r2SCAN run on rhombohedral NaInC2O6 (space group R-3) finished: volume per atom = 11.2 Å^3/atom
r2SCAN+rVV10 run on hexagonal ScPa (space group P-6m2) finished: net magnetization = 0.00 μ_B/atom